Relaxed structures from a DFT study of these cases:
- a 2-atom Re cluster on bare θ-TaN(0001), ending in Ta
- a single Re adatom on bare θ-TaN(0001), ending in Ta
- a 3-atom Re cluster on bare θ-TaN(0001), ending in Ta
- a 4-atom Re cluster on bare θ-TaN(0001), ending in Ta
- a 5-atom Re cluster on bare θ-TaN(0001), ending in Ta
- a 6-atom Re cluster on bare θ-TaN(0001), ending in Ta

They can include metastable forms and reference structures, such as a clean host or a free molecule. Learned potentials proposed many of the starting structures, and made any amorphous part.

A slab (N36ReTa48), relaxed in PBEsol with the first 36 atoms held:
85
Lattice="10.1499 0 0 -5.0749 8.79 0 0 0 27.1" pbc="T T F"
Ta 0 0 2
Ta 5.075 0 2
Ta 2.537 1.465 2
Ta 7.612 1.465 2
Ta 0 2.93 2
Ta 5.075 2.93 2
Ta -2.538 4.395 2
Ta 2.537 4.395 2
Ta 0 5.86 2
Ta 5.075 5.86 2
Ta -2.538 7.325 2
Ta 2.537 7.325 2
N 3.383 0 3.44
N 8.458 0 3.44
N 0.846 1.465 3.44
N 5.921 1.465 3.44
N -1.692 2.93 3.44
N 3.383 2.93 3.44
N 0.846 4.395 3.44
N 5.921 4.395 3.44
N -1.692 5.86 3.44
N 3.383 5.86 3.44
N -4.229 7.325 3.44
N 0.846 7.325 3.44
Ta 0 0 4.88
Ta 5.075 0 4.88
Ta 2.537 1.465 4.88
Ta 7.612 1.465 4.88
Ta 0 2.93 4.88
Ta 5.075 2.93 4.88
Ta -2.538 4.395 4.88
Ta 2.537 4.395 4.88
Ta 0 5.86 4.88
Ta 5.075 5.86 4.88
Ta -2.538 7.325 4.88
Ta 2.537 7.325 4.88
N 3.383 0 6.319
N 8.46 0 6.314
N 0.845 1.466 6.314
N 5.921 1.465 6.314
N -1.692 2.93 6.317
N 3.383 2.931 6.314
N 0.845 4.397 6.314
N 5.92 4.393 6.314
N -1.692 5.86 6.314
N 3.383 5.86 6.317
N -4.23 7.325 6.314
N 0.846 7.325 6.314
Ta -0.001 0 7.758
Ta 5.078 0 7.755
Ta 2.536 1.468 7.755
Ta 7.612 1.465 7.757
Ta 0 2.93 7.757
Ta 5.075 2.931 7.758
Ta -2.538 4.395 7.757
Ta 2.537 4.395 7.757
Ta 0 5.859 7.758
Ta 5.075 5.86 7.757
Ta -2.539 7.322 7.755
Ta 2.537 7.325 7.757
N 3.383 0 9.16
N 8.47 0 9.178
N 0.819 1.465 9.157
N 5.933 1.488 9.156
N -1.692 2.93 9.157
N 3.397 2.953 9.156
N 0.84 4.405 9.178
N 5.915 4.385 9.178
N -1.678 5.838 9.156
N 3.383 5.86 9.157
N 0.858 7.302 9.157
N 5.894 7.326 9.156
Ta 0.025 0 10.63
Ta 5.072 0 10.632
Ta 2.539 1.463 10.632
Ta 7.638 1.473 10.618
Ta -0.02 2.949 10.618
Ta 5.062 2.909 10.63
Ta 2.531 4.421 10.618
Ta 7.606 4.369 10.618
Ta 5.055 5.841 10.618
Ta -0.013 5.882 10.63
Ta -2.536 7.328 10.631
Ta 2.563 7.318 10.618
Re 3.384 0 12.471

A slab (N36ReTa48, net moment 6.1 μB), relaxed in r2SCAN+rVV10 with the first 36 atoms held:
85
Lattice="10.1499 0 0 -5.0749 8.79 0 0 0 27.1" pbc="T T F"
Ta 0 0 2
Ta 5.075 0 2
Ta 2.537 1.465 2
Ta 7.612 1.465 2
Ta 0 2.93 2
Ta 5.075 2.93 2
Ta -2.538 4.395 2
Ta 2.537 4.395 2
Ta 0 5.86 2
Ta 5.075 5.86 2
Ta -2.538 7.325 2
Ta 2.537 7.325 2
N 3.383 0 3.44
N 8.458 0 3.44
N 0.846 1.465 3.44
N 5.921 1.465 3.44
N -1.692 2.93 3.44
N 3.383 2.93 3.44
N 0.846 4.395 3.44
N 5.921 4.395 3.44
N -1.692 5.86 3.44
N 3.383 5.86 3.44
N -4.229 7.325 3.44
N 0.846 7.325 3.44
Ta 0 0 4.88
Ta 5.075 0 4.88
Ta 2.537 1.465 4.88
Ta 7.612 1.465 4.88
Ta 0 2.93 4.88
Ta 5.075 2.93 4.88
Ta -2.538 4.395 4.88
Ta 2.537 4.395 4.88
Ta 0 5.86 4.88
Ta 5.075 5.86 4.88
Ta -2.538 7.325 4.88
Ta 2.537 7.325 4.88
N 3.383 0 6.323
N 8.46 0 6.32
N 0.845 1.466 6.32
N 5.922 1.465 6.32
N -1.692 2.93 6.322
N 3.383 2.931 6.32
N 0.845 4.396 6.32
N 5.92 4.394 6.32
N -1.692 5.859 6.32
N 3.383 5.86 6.322
N 0.847 7.325 6.32
N 5.92 7.324 6.32
Ta -0.001 0 7.77
Ta 5.078 0 7.766
Ta 2.536 1.468 7.766
Ta 7.612 1.465 7.769
Ta 0 2.93 7.769
Ta 5.075 2.931 7.77
Ta -2.538 4.395 7.769
Ta 2.537 4.395 7.769
Ta 0 5.86 7.77
Ta 5.075 5.86 7.769
Ta -2.539 7.322 7.766
Ta 2.537 7.325 7.769
N 3.383 0 9.175
N 8.469 0 9.194
N 0.821 1.465 9.171
N 5.933 1.487 9.171
N -1.692 2.93 9.176
N 3.396 2.951 9.171
N 0.841 4.404 9.194
N 5.915 4.386 9.194
N -1.679 5.839 9.171
N 3.383 5.86 9.176
N 0.858 7.303 9.171
N 5.896 7.325 9.171
Ta 7.638 1.471 10.649
Ta -0.018 2.949 10.649
Ta 2.53 4.42 10.649
Ta 7.605 4.37 10.649
Ta 5.057 5.841 10.649
Ta 2.563 7.319 10.649
Ta 0.026 0 10.658
Ta 5.073 0 10.659
Ta 2.538 1.463 10.659
Ta 5.062 2.908 10.658
Ta -0.013 5.883 10.658
Ta -2.537 7.327 10.659
Re 3.383 0 12.502

A slab (N36ReTa48), relaxed in RPBE with the first 36 atoms held:
85
Lattice="10.1499 0 0 -5.0749 8.79 0 0 0 27.1" pbc="T T F"
Ta 0 0 2
Ta 5.075 0 2
Ta 2.537 1.465 2
Ta 7.612 1.465 2
Ta 0 2.93 2
Ta 5.075 2.93 2
Ta -2.538 4.395 2
Ta 2.537 4.395 2
Ta 0 5.86 2
Ta 5.075 5.86 2
Ta -2.538 7.325 2
Ta 2.537 7.325 2
N 3.383 0 3.44
N 8.458 0 3.44
N 0.846 1.465 3.44
N 5.921 1.465 3.44
N -1.692 2.93 3.44
N 3.383 2.93 3.44
N 0.846 4.395 3.44
N 5.921 4.395 3.44
N -1.692 5.86 3.44
N 3.383 5.86 3.44
N -4.229 7.325 3.44
N 0.846 7.325 3.44
Ta 0 0 4.88
Ta 5.075 0 4.88
Ta 2.537 1.465 4.88
Ta 7.612 1.465 4.88
Ta 0 2.93 4.88
Ta 5.075 2.93 4.88
Ta -2.538 4.395 4.88
Ta 2.537 4.395 4.88
Ta 0 5.86 4.88
Ta 5.075 5.86 4.88
Ta -2.538 7.325 4.88
Ta 2.537 7.325 4.88
N 3.383 0 6.346
N 8.46 0 6.341
N 0.846 1.466 6.342
N 5.921 1.465 6.342
N -1.692 2.93 6.345
N 3.382 2.93 6.342
N 0.845 4.396 6.341
N 5.92 4.394 6.341
N -1.693 5.86 6.342
N 3.383 5.86 6.345
N -4.229 7.324 6.342
N 0.846 7.325 6.342
Ta -0.001 0 7.813
Ta 5.077 0 7.812
Ta 2.536 1.467 7.812
Ta 7.612 1.465 7.812
Ta 0 2.93 7.812
Ta 5.075 2.93 7.813
Ta -2.538 4.395 7.812
Ta 2.537 4.395 7.812
Ta 0 5.86 7.813
Ta 5.075 5.86 7.812
Ta -2.539 7.323 7.812
Ta 2.537 7.325 7.812
N 3.383 0 9.247
N 0.821 1.465 9.239
N 5.933 1.486 9.239
N -1.692 2.93 9.242
N 3.396 2.951 9.239
N -1.679 5.839 9.239
N 3.383 5.86 9.242
N 0.858 7.304 9.239
N 5.896 7.325 9.239
N 8.469 0 9.261
N 0.84 4.404 9.261
N 5.915 4.386 9.261
Ta 0.024 0 10.741
Ta 7.638 1.471 10.731
Ta -0.019 2.949 10.731
Ta 5.062 2.909 10.741
Ta 2.53 4.42 10.731
Ta 7.605 4.37 10.731
Ta 5.056 5.841 10.731
Ta -0.012 5.881 10.741
Ta 2.563 7.319 10.731
Ta 5.074 0 10.751
Ta 2.538 1.464 10.751
Ta -2.537 7.326 10.751
Re 3.383 0 12.627

A slab (N36Re2Ta48), relaxed in PBEsol with the first 36 atoms held:
86
Lattice="10.1499 0 0 -5.0749 8.79 0 0 0 27.1" pbc="T T F"
Ta 0 0 2
Ta 5.075 0 2
Ta 2.537 1.465 2
Ta 7.612 1.465 2
Ta 0 2.93 2
Ta 5.075 2.93 2
Ta -2.538 4.395 2
Ta 2.537 4.395 2
Ta 0 5.86 2
Ta 5.075 5.86 2
Ta -2.538 7.325 2
Ta 2.537 7.325 2
N 3.383 0 3.44
N 8.458 0 3.44
N 0.846 1.465 3.44
N 5.921 1.465 3.44
N -1.692 2.93 3.44
N 3.383 2.93 3.44
N 0.846 4.395 3.44
N 5.921 4.395 3.44
N -1.692 5.86 3.44
N 3.383 5.86 3.44
N -4.229 7.325 3.44
N 0.846 7.325 3.44
Ta 0 0 4.88
Ta 5.075 0 4.88
Ta 2.537 1.465 4.88
Ta 7.612 1.465 4.88
Ta 0 2.93 4.88
Ta 5.075 2.93 4.88
Ta -2.538 4.395 4.88
Ta 2.537 4.395 4.88
Ta 0 5.86 4.88
Ta 5.075 5.86 4.88
Ta -2.538 7.325 4.88
Ta 2.537 7.325 4.88
N 0.842 1.464 6.315
N 5.923 1.465 6.315
N -1.691 2.931 6.314
N 3.386 2.932 6.315
N 0.845 4.397 6.313
N 5.922 4.395 6.317
N -1.693 5.861 6.316
N 3.382 5.86 6.314
N 0.845 7.327 6.316
N 5.919 7.323 6.315
N -1.69 8.788 6.312
N 3.383 8.789 6.317
Ta 2.537 1.465 7.742
Ta 7.612 1.466 7.759
Ta -0.004 2.933 7.754
Ta 5.081 2.932 7.758
Ta -2.537 4.394 7.76
Ta 2.537 4.4 7.754
Ta -0.001 5.861 7.755
Ta 5.074 5.861 7.759
Ta -2.537 7.324 7.759
Ta 2.538 7.324 7.76
Ta 0.001 8.789 7.759
Ta 5.07 8.786 7.757
N 0.835 4.414 9.142
N -1.677 8.764 9.142
N 8.438 0.001 9.161
N 5.943 1.445 9.171
N 0.832 1.46 9.15
N 3.395 2.94 9.15
N 8.448 2.926 9.174
N 5.93 4.413 9.161
N -1.695 5.868 9.174
N 3.392 5.868 9.174
N 0.841 7.332 9.174
N 5.927 7.296 9.171
Ta 5.084 0.013 10.632
Ta 2.544 1.454 10.602
Ta 7.644 1.454 10.629
Ta 0.026 2.933 10.646
Ta 5.086 2.919 10.645
Ta -2.533 4.418 10.623
Ta 2.522 4.375 10.645
Ta 5.068 5.827 10.629
Ta -0.016 5.886 10.617
Ta -2.554 7.323 10.632
Ta 2.515 7.333 10.622
Ta 5.079 8.774 10.644
Re 0.901 1.469 12.501
Re 3.347 2.886 12.501

A slab (N36Re2Ta48), relaxed in PBEsol with the first 36 atoms held:
86
Lattice="10.1499 0 0 -5.0749 8.79 0 0 0 27.1" pbc="T T F"
Ta 0 0 2
Ta 5.075 0 2
Ta 2.537 1.465 2
Ta 7.612 1.465 2
Ta 0 2.93 2
Ta 5.075 2.93 2
Ta -2.538 4.395 2
Ta 2.537 4.395 2
Ta 0 5.86 2
Ta 5.075 5.86 2
Ta -2.538 7.325 2
Ta 2.537 7.325 2
N 3.383 0 3.44
N 8.458 0 3.44
N 0.846 1.465 3.44
N 5.921 1.465 3.44
N -1.692 2.93 3.44
N 3.383 2.93 3.44
N 0.846 4.395 3.44
N 5.921 4.395 3.44
N -1.692 5.86 3.44
N 3.383 5.86 3.44
N -4.229 7.325 3.44
N 0.846 7.325 3.44
Ta 0 0 4.88
Ta 5.075 0 4.88
Ta 2.537 1.465 4.88
Ta 7.612 1.465 4.88
Ta 0 2.93 4.88
Ta 5.075 2.93 4.88
Ta -2.538 4.395 4.88
Ta 2.537 4.395 4.88
Ta 0 5.86 4.88
Ta 5.075 5.86 4.88
Ta -2.538 7.325 4.88
Ta 2.537 7.325 4.88
N 3.38 0.002 6.316
N 8.46 0.002 6.32
N 0.846 1.465 6.319
N 5.924 1.465 6.318
N 3.38 2.93 6.315
N 8.459 2.925 6.319
N 0.845 4.394 6.316
N 5.92 4.396 6.311
N -1.692 5.858 6.313
N 3.382 5.862 6.316
N -4.231 7.328 6.316
N 0.847 7.323 6.313
Ta 5.075 2.934 7.747
Ta -2.542 7.322 7.748
Ta 0 8.786 7.747
Ta -0.001 0.003 7.768
Ta 2.533 1.47 7.759
Ta 7.614 1.463 7.772
Ta 0 2.926 7.764
Ta -2.535 4.392 7.751
Ta 2.537 4.397 7.756
Ta 0.001 5.858 7.754
Ta 5.075 5.864 7.751
Ta 2.541 7.326 7.758
N 3.379 2.952 9.147
N 5.935 4.418 9.142
N 0.87 7.299 9.143
N 0.846 1.465 9.185
N 5.93 1.458 9.168
N -1.69 2.926 9.174
N 0.841 4.401 9.173
N -1.68 5.829 9.152
N 3.379 5.868 9.166
N 5.901 7.323 9.159
N -1.706 8.784 9.153
N 3.395 8.787 9.197
Ta -0.016 2.934 10.627
Ta 5.067 2.964 10.589
Ta 2.514 4.439 10.621
Ta 7.597 4.362 10.609
Ta -0.021 5.828 10.625
Ta 5.057 5.873 10.612
Ta -2.528 7.296 10.609
Ta 2.543 7.337 10.624
Ta -0.01 8.726 10.603
Ta 2.568 1.48 10.683
Ta 7.581 1.462 10.675
Ta -5.055 8.783 10.653
Re 5.009 1.426 12.558
Re -1.977 8.737 12.588

A slab (N36Re2Ta48, net moment 4 μB), relaxed in r2SCAN+rVV10 with the first 36 atoms held:
86
Lattice="10.1499 0 0 -5.0749 8.79 0 0 0 27.1" pbc="T T F"
Ta 0 0 2
Ta 5.075 0 2
Ta 2.537 1.465 2
Ta 7.612 1.465 2
Ta 0 2.93 2
Ta 5.075 2.93 2
Ta -2.538 4.395 2
Ta 2.537 4.395 2
Ta 0 5.86 2
Ta 5.075 5.86 2
Ta -2.538 7.325 2
Ta 2.537 7.325 2
N 3.383 0 3.44
N 8.458 0 3.44
N 0.846 1.465 3.44
N 5.921 1.465 3.44
N -1.692 2.93 3.44
N 3.383 2.93 3.44
N 0.846 4.395 3.44
N 5.921 4.395 3.44
N -1.692 5.86 3.44
N 3.383 5.86 3.44
N -4.229 7.325 3.44
N 0.846 7.325 3.44
Ta 0 0 4.88
Ta 5.075 0 4.88
Ta 2.537 1.465 4.88
Ta 7.612 1.465 4.88
Ta 0 2.93 4.88
Ta 5.075 2.93 4.88
Ta -2.538 4.395 4.88
Ta 2.537 4.395 4.88
Ta 0 5.86 4.88
Ta 5.075 5.86 4.88
Ta -2.538 7.325 4.88
Ta 2.537 7.325 4.88
N 0.843 1.464 6.321
N 5.923 1.465 6.32
N -1.691 2.931 6.32
N 3.386 2.932 6.321
N 0.845 4.397 6.319
N 5.922 4.395 6.322
N -1.693 5.861 6.321
N 3.382 5.86 6.319
N 0.845 7.327 6.321
N 5.92 7.323 6.32
N -1.691 8.788 6.319
N 3.382 8.789 6.322
Ta 5.075 -0.001 7.771
Ta 2.537 1.465 7.756
Ta 7.613 1.466 7.77
Ta -0.003 2.933 7.766
Ta 5.081 2.931 7.768
Ta -2.537 4.394 7.77
Ta 2.536 4.399 7.766
Ta -0.001 5.862 7.765
Ta 5.074 5.86 7.77
Ta -2.537 7.324 7.771
Ta 2.537 7.324 7.77
Ta 5.071 8.786 7.768
N 8.436 0.001 9.177
N 5.942 1.446 9.188
N 0.833 1.459 9.169
N 3.395 2.938 9.169
N 8.448 2.926 9.193
N 0.834 4.415 9.158
N 5.93 4.414 9.177
N -1.695 5.869 9.192
N 3.391 5.867 9.192
N 0.84 7.332 9.192
N 5.926 7.297 9.187
N -1.679 8.767 9.163
Ta 2.541 1.458 10.635
Ta -0.018 5.891 10.643
Ta 5.089 0.015 10.663
Ta 7.648 1.455 10.656
Ta 0.027 2.935 10.673
Ta 5.095 2.922 10.668
Ta -2.53 4.422 10.651
Ta 2.519 4.375 10.672
Ta 5.065 5.824 10.656
Ta -2.558 7.32 10.663
Ta 2.51 7.332 10.651
Ta 5.072 8.767 10.667
Re 0.889 1.456 12.53
Re 3.366 2.89 12.53

A slab (N36Re2Ta48), relaxed in RPBE with the first 36 atoms held:
86
Lattice="10.1499 0 0 -5.0749 8.79 0 0 0 27.1" pbc="T T F"
Ta 0 0 2
Ta 5.075 0 2
Ta 2.537 1.465 2
Ta 7.612 1.465 2
Ta 0 2.93 2
Ta 5.075 2.93 2
Ta -2.538 4.395 2
Ta 2.537 4.395 2
Ta 0 5.86 2
Ta 5.075 5.86 2
Ta -2.538 7.325 2
Ta 2.537 7.325 2
N 3.383 0 3.44
N 8.458 0 3.44
N 0.846 1.465 3.44
N 5.921 1.465 3.44
N -1.692 2.93 3.44
N 3.383 2.93 3.44
N 0.846 4.395 3.44
N 5.921 4.395 3.44
N -1.692 5.86 3.44
N 3.383 5.86 3.44
N -4.229 7.325 3.44
N 0.846 7.325 3.44
Ta 0 0 4.88
Ta 5.075 0 4.88
Ta 2.537 1.465 4.88
Ta 7.612 1.465 4.88
Ta 0 2.93 4.88
Ta 5.075 2.93 4.88
Ta -2.538 4.395 4.88
Ta 2.537 4.395 4.88
Ta 0 5.86 4.88
Ta 5.075 5.86 4.88
Ta -2.538 7.325 4.88
Ta 2.537 7.325 4.88
N 0.843 1.464 6.344
N 5.923 1.465 6.342
N -1.691 2.931 6.341
N 3.386 2.931 6.344
N 0.845 4.396 6.341
N 5.922 4.394 6.344
N -1.693 5.861 6.343
N 3.382 5.86 6.341
N 0.845 7.327 6.343
N 5.919 7.323 6.342
N -1.691 8.789 6.341
N 3.383 8.789 6.344
Ta 5.075 -0.001 7.813
Ta 2.537 1.465 7.804
Ta 7.612 1.465 7.813
Ta -0.003 2.932 7.811
Ta 5.08 2.931 7.813
Ta -2.537 4.394 7.813
Ta 2.537 4.399 7.81
Ta -0.001 5.861 7.809
Ta 5.074 5.86 7.813
Ta -2.537 7.324 7.813
Ta 2.538 7.324 7.813
Ta 5.071 8.786 7.813
N 8.438 0 9.243
N 0.832 1.459 9.239
N 3.395 2.939 9.239
N 0.834 4.414 9.224
N 5.931 4.413 9.243
N -1.679 8.767 9.228
N 5.943 1.446 9.253
N 8.448 2.927 9.256
N -1.695 5.868 9.258
N 3.391 5.867 9.256
N 0.84 7.332 9.258
N 5.926 7.296 9.253
Ta 5.086 0.013 10.744
Ta 2.542 1.457 10.73
Ta 7.644 1.454 10.739
Ta -2.532 4.419 10.733
Ta 5.068 5.827 10.739
Ta -0.016 5.888 10.727
Ta -2.555 7.322 10.744
Ta 2.514 7.332 10.733
Ta 0.023 2.934 10.762
Ta 5.093 2.919 10.759
Ta 2.522 4.378 10.761
Ta 5.075 8.768 10.758
Re 0.878 1.462 12.657
Re 3.367 2.902 12.657

A slab (N36Re3Ta48), relaxed in PBEsol with the first 36 atoms held:
87
Lattice="10.1499 0 0 -5.0749 8.79 0 0 0 27.1" pbc="T T F"
Ta 0 0 2
Ta 5.075 0 2
Ta 2.537 1.465 2
Ta 7.612 1.465 2
Ta 0 2.93 2
Ta 5.075 2.93 2
Ta -2.538 4.395 2
Ta 2.537 4.395 2
Ta 0 5.86 2
Ta 5.075 5.86 2
Ta -2.538 7.325 2
Ta 2.537 7.325 2
N 3.383 0 3.44
N 8.458 0 3.44
N 0.846 1.465 3.44
N 5.921 1.465 3.44
N -1.692 2.93 3.44
N 3.383 2.93 3.44
N 0.846 4.395 3.44
N 5.921 4.395 3.44
N -1.692 5.86 3.44
N 3.383 5.86 3.44
N -4.229 7.325 3.44
N 0.846 7.325 3.44
Ta 0 0 4.88
Ta 5.075 0 4.88
Ta 2.537 1.465 4.88
Ta 7.612 1.465 4.88
Ta 0 2.93 4.88
Ta 5.075 2.93 4.88
Ta -2.538 4.395 4.88
Ta 2.537 4.395 4.88
Ta 0 5.86 4.88
Ta 5.075 5.86 4.88
Ta -2.538 7.325 4.88
Ta 2.537 7.325 4.88
N 3.383 0.004 6.317
N 8.458 0.002 6.316
N 0.848 1.467 6.318
N 5.922 1.467 6.315
N -1.69 2.927 6.317
N 3.38 2.932 6.323
N 0.846 4.395 6.321
N 5.921 4.395 6.314
N -1.69 5.858 6.315
N 3.38 5.857 6.317
N 0.845 7.321 6.318
N 5.92 7.324 6.311
Ta 5.079 0.002 7.744
Ta 5.071 5.86 7.749
Ta -2.538 7.324 7.746
Ta 2.538 7.323 7.75
Ta 0 0.003 7.75
Ta 2.534 1.467 7.768
Ta 7.612 1.465 7.759
Ta 0.002 2.932 7.763
Ta 5.076 2.936 7.753
Ta -2.536 4.394 7.751
Ta 2.533 4.393 7.773
Ta -0.002 5.853 7.763
N 5.936 4.419 9.143
N -1.707 5.844 9.148
N 8.477 0.02 9.159
N 0.822 1.468 9.157
N 5.932 1.482 9.153
N 3.37 2.945 9.203
N 8.461 2.922 9.179
N 0.846 4.393 9.194
N 3.394 5.844 9.163
N 0.855 7.318 9.158
N 5.895 7.324 9.151
N -1.681 8.788 9.157
Ta -0.002 2.91 10.626
Ta 5.094 2.946 10.597
Ta 7.603 4.363 10.613
Ta 5.068 5.845 10.61
Ta -2.555 7.315 10.579
Ta 2.56 7.335 10.61
Ta -5.06 8.776 10.611
Ta 0.068 8.773 10.611
Ta 2.532 1.453 10.689
Ta 7.666 1.456 10.652
Ta 2.536 4.425 10.674
Ta -0.03 5.871 10.695
Re 4.12 1.777 12.609
Re 1.013 7.133 12.603
Re -1.232 8.16 12.627

A slab (N36Re3Ta48, net moment 4.3 μB), relaxed in r2SCAN+rVV10 with the first 36 atoms held:
87
Lattice="10.1499 0 0 -5.0749 8.79 0 0 0 27.1" pbc="T T F"
Ta 0 0 2
Ta 5.075 0 2
Ta 2.537 1.465 2
Ta 7.612 1.465 2
Ta 0 2.93 2
Ta 5.075 2.93 2
Ta -2.538 4.395 2
Ta 2.537 4.395 2
Ta 0 5.86 2
Ta 5.075 5.86 2
Ta -2.538 7.325 2
Ta 2.537 7.325 2
N 3.383 0 3.44
N 8.458 0 3.44
N 0.846 1.465 3.44
N 5.921 1.465 3.44
N -1.692 2.93 3.44
N 3.383 2.93 3.44
N 0.846 4.395 3.44
N 5.921 4.395 3.44
N -1.692 5.86 3.44
N 3.383 5.86 3.44
N -4.229 7.325 3.44
N 0.846 7.325 3.44
Ta 0 0 4.88
Ta 5.075 0 4.88
Ta 2.537 1.465 4.88
Ta 7.612 1.465 4.88
Ta 0 2.93 4.88
Ta 5.075 2.93 4.88
Ta -2.538 4.395 4.88
Ta 2.537 4.395 4.88
Ta 0 5.86 4.88
Ta 5.075 5.86 4.88
Ta -2.538 7.325 4.88
Ta 2.537 7.325 4.88
N 3.382 0.004 6.325
N 8.458 0.002 6.321
N 0.848 1.467 6.325
N 5.922 1.467 6.322
N -1.69 2.927 6.323
N 3.379 2.932 6.33
N 0.846 4.395 6.327
N 5.921 4.396 6.32
N -1.69 5.858 6.322
N 3.381 5.856 6.323
N 0.846 7.321 6.323
N 5.92 7.324 6.317
Ta 0 0.003 7.76
Ta 5.079 0.002 7.757
Ta 2.535 1.467 7.782
Ta 7.611 1.465 7.771
Ta 0.002 2.931 7.774
Ta 5.075 2.935 7.764
Ta -2.536 4.394 7.763
Ta 2.533 4.393 7.785
Ta -0.002 5.853 7.773
Ta 5.072 5.86 7.76
Ta -2.538 7.325 7.759
Ta 2.538 7.322 7.759
N 3.395 0 9.182
N 8.476 0.021 9.175
N 0.827 1.468 9.178
N 5.929 1.48 9.175
N 3.372 2.943 9.224
N 8.461 2.922 9.198
N 0.845 4.392 9.211
N 5.935 4.418 9.16
N -1.709 5.845 9.165
N 3.394 5.845 9.181
N 0.856 7.317 9.172
N 5.896 7.324 9.168
Ta 5.094 2.952 10.62
Ta 7.596 4.357 10.644
Ta 5.069 5.848 10.643
Ta -2.554 7.306 10.607
Ta 2.562 7.339 10.632
Ta -5.055 8.777 10.636
Ta 0.065 8.759 10.638
Ta 2.53 1.458 10.724
Ta 7.669 1.457 10.681
Ta -0.004 2.905 10.657
Ta 2.535 4.431 10.702
Ta -0.035 5.86 10.717
Re 4.171 1.756 12.63
Re 1.046 7.064 12.63
Re -1.192 8.115 12.654

A slab (N36Re3Ta48), relaxed in RPBE with the first 36 atoms held:
87
Lattice="10.1499 0 0 -5.0749 8.79 0 0 0 27.1" pbc="T T F"
Ta 0 0 2
Ta 5.075 0 2
Ta 2.537 1.465 2
Ta 7.612 1.465 2
Ta 0 2.93 2
Ta 5.075 2.93 2
Ta -2.538 4.395 2
Ta 2.537 4.395 2
Ta 0 5.86 2
Ta 5.075 5.86 2
Ta -2.538 7.325 2
Ta 2.537 7.325 2
N 3.383 0 3.44
N 8.458 0 3.44
N 0.846 1.465 3.44
N 5.921 1.465 3.44
N -1.692 2.93 3.44
N 3.383 2.93 3.44
N 0.846 4.395 3.44
N 5.921 4.395 3.44
N -1.692 5.86 3.44
N 3.383 5.86 3.44
N -4.229 7.325 3.44
N 0.846 7.325 3.44
Ta 0 0 4.88
Ta 5.075 0 4.88
Ta 2.537 1.465 4.88
Ta 7.612 1.465 4.88
Ta 0 2.93 4.88
Ta 5.075 2.93 4.88
Ta -2.538 4.395 4.88
Ta 2.537 4.395 4.88
Ta 0 5.86 4.88
Ta 5.075 5.86 4.88
Ta -2.538 7.325 4.88
Ta 2.537 7.325 4.88
N 3.383 0.004 6.346
N 8.458 0.001 6.343
N 0.848 1.467 6.347
N 5.922 1.466 6.344
N -1.69 2.927 6.345
N 0.846 4.395 6.349
N 5.921 4.395 6.342
N -1.69 5.858 6.344
N 3.38 5.857 6.345
N -4.229 7.324 6.339
N 0.845 7.322 6.346
N 3.38 2.932 6.351
Ta 0 0.003 7.803
Ta 5.078 0.001 7.804
Ta 2.535 1.467 7.825
Ta 7.611 1.465 7.813
Ta 0.002 2.932 7.817
Ta 5.075 2.934 7.81
Ta -2.536 4.395 7.805
Ta 2.534 4.393 7.828
Ta -0.002 5.854 7.819
Ta 5.072 5.86 7.803
Ta -2.538 7.325 7.803
Ta 2.537 7.323 7.805
N 8.475 0.02 9.24
N 0.827 1.468 9.243
N 5.929 1.48 9.24
N 5.934 4.416 9.229
N -1.708 5.845 9.232
N 3.393 5.846 9.247
N 0.853 7.32 9.247
N 5.898 7.324 9.235
N -1.681 8.789 9.247
N 3.372 2.942 9.291
N 8.461 2.922 9.264
N 0.845 4.394 9.277
Ta 0 2.909 10.737
Ta 5.091 2.944 10.715
Ta 7.602 4.364 10.724
Ta 5.069 5.846 10.722
Ta -2.554 7.309 10.694
Ta 2.559 7.339 10.723
Ta -5.062 8.777 10.718
Ta 0.06 8.773 10.732
Ta 2.535 1.46 10.814
Ta 7.667 1.458 10.761
Ta 2.535 4.429 10.785
Ta -0.029 5.861 10.812
Re 4.118 1.786 12.782
Re 1.042 7.063 12.771
Re -1.206 8.129 12.794
